| formula | space group | system | functional | remark | result |
|---|---|---|---|---|---|
| gas-phase fragmentation of the SbCl2I⁻ anion to I⁻ and neutral SbCl2 | - | - | ωB97M-V//ωB97X-D3(BJ) | not checked against measurements | dissociation energy at 0 K 1.15 eV |
| thermal ALD of Rh on Rh(111) using sequential pulses of Rh(C2H4)2(acac), O2 and CH3OH | - | doses: 10 Pa for 2 s then 100 Pa for 10 s then 100 Pa for 10 s, with 5 s purges, acac: acetylacetonate | a mean-field microkinetic model on RPBE//rev-vdW-DF2 (worse than guessing on published processes) | this model missed its lab check; depends on steps whose barriers are unknown; the model has no sink for the precursor's carbon, so any that stays limits growth; no growth of Rh, with solid RhO2 favoured; that may be false, as this functional puts deposition too far uphill | net growth per cycle (GPC) of Rh at 100 °C 0.00 atoms/nm²; net growth per cycle (GPC) of Rh at 200 °C 0.00 atoms/nm²; net growth per cycle (GPC) of Rh at 300 °C 0.00 atoms/nm² |
| gas-phase dissociative electron attachment e⁻ + W(vinyl)F5 → W(vinyl)F4⁻ (rearranged) + F | - | - | PBE0-D3(BJ)//ωB97X-D3(BJ) | not checked against measurements; a ground state's spin is unsure | reaction threshold energy from thermochemistry at 0 K 1.81 eV |
| α-quartz SiO2(0001) with 9.7 F per nm² | - | recoil ejection of SiF2 from the surface, 1.44 nm² cell, 0 K, initial velocity along the outward normal given to the whole SiF2 unit, which is anchored by 2 Si-O bonds and whose Si sits 1.29 Å below the top atom | r2SCAN molecular dynamics | not checked against measurements | residual outward E_trans of escaped SiF2O (est., E_recoil = 18.81 eV) 0.74 eV |
| acetic acid adsorbed on fluorinated monoclinic HfO2(-111), with 18.3 F per nm² | - | adsorbed as the whole molecule, 0.76 per square nanometre | ωB97M-V//r2SCAN+rVV10 | not checked against measurements; the surface is metastable, as it has a lower form; a bond of the surface opens | binding energy to the surface (negative if bound) -1.51 eV |
| Ru4Al3B2 | P4/mmm | r2SCAN structure | DFT-PBEsol | - | G/A (ballistic) across (001) 0.449 ×10¹⁵ S/m²; G/A (ballistic) across (100) 0.269 ×10¹⁵ S/m²; G/A (ballistic) across (110) 0.278 ×10¹⁵ S/m²; G/A (ballistic) across (101) 0.435 ×10¹⁵ S/m²; G/A (ballistic) across (111) 0.422 ×10¹⁵ S/m² |
| the transition state of the gas-phase ligand exchange Ru(CH3)Cp(CO)2 + AlH3 → RuHCp(CO)2 + AlH2(CH3) | - | singlet path | ωB97X-D3(BJ) | - | r_Al–C (forming bond) 2.07 Å; Mayer bond order between the bond-forming Al and C atoms 0.78 |
| Ru2Al3 | I4/mmm | Al–vacancy pair on the Ru sublattice | r2SCAN + transition-state theory with r2SCAN vibrations | this method missed its lab check on diffusion in compounds; uses lower magnetic states in which it wasn't relaxed | log10(D_defect,c / cm² s⁻¹) at 300 °C -29.6 |
| gas-phase dissociative electron attachment e⁻ + Nb(OEt)3 → Nb(OEt)2⁻ + OEt | - | - | r2SCAN-D4//ωB97X-D3(BJ) | not checked against measurements; a structure keeps a stray imaginary mode | reaction threshold energy from thermochemistry at 0 K 3.55 eV |
| wurtzite GaN with Zn on 12.5% of the cation sites and Hf on 12.5% of the cation sites | - | stress-free, one quasi-random Ga36Zn6Hf6N48 cell | r2SCAN+rVV10 | not checked against measurements | static dielectric constant perpendicular to c at fixed strain 10.44; low-frequency dielectric constant for E ∥ c, clamped cell 13.10 |
| rhombohedral MoS2 | - | Ru in an interstitial position (Ru_i) | r2SCAN+rVV10 with HSE06 band edges | a lower state may be missing; less sure for a partly filled d or f shell; a charge may not be stable | (+2/+1) level relative to the valence band maximum 0.39 eV; (+2/+1) level's depth below the conduction band minimum 1.04 eV; (+1/0) level relative to the valence band maximum 0.60 eV; (+1/0) level's depth below the conduction band minimum 0.83 eV; (0/-1) level relative to the valence band maximum 1.14 eV; (0/-1) level's depth below the conduction band minimum 0.29 eV |
| amorphous Si3N4 with 4.3 NH2 and 4.3 NH per nm² | - | reaction CHO2* + H* → H2 + CO2* at a full inhibitor layer of HCOOH (bound by HCOOH + NH2* → CHO2* + NH3; 4.3 per nm²), 1.16 nm² cell | transition-state theory on ωB97M-V//r2SCAN+rVV10 | r2SCAN+rVV10 missed its lab check on layers' densities and losses; its edge-sharing tetrahedra may be unusually reactive; one patch of a glass that a learned potential made; the loss may only thin the layer; the slab has a lower form | log₁₀ of the net reaction rate per surface site (s⁻¹) at 150 °C, side reactions ignored -31.0; log₁₀ of the net reaction rate per surface site (s⁻¹) at 250 °C, side reactions ignored -22.5; log₁₀ of the net reaction rate per surface site (s⁻¹) at 350 °C, side reactions ignored -16.7; log₁₀ of the net reaction rate per surface site (s⁻¹) at 450 °C, side reactions ignored -12.5 |